Simulation summary

r2SCAN gives Pd₂ZnIn in P4/mmm an electronic DOS in a window of about ±0.4 eV centered on the Fermi energy of 0.366 states/eV per atom.
r²SCAN+rVV10 predicts that neutral antisite Mo on the Ta sublattice (next to 4 Mo and 4 Ta) in Ta₃Mo in Fm-3m (32-atom cell) has an electronic DOS in a window of about ±0.4 eV centered on the Fermi energy of 1.033 states/eV per atom.